Simulation summary

Compound; Space group; Functional; Anharmonicity measure σ at 300 K from SCPH with an r2SCAN+rVV10-corrected potential
ScInTe3; Cmc2_1; self-consistent phonons (a learned potential corrected by r2SCAN+rVV10, on DFT's structure as the potential relaxed it when warm); 0.231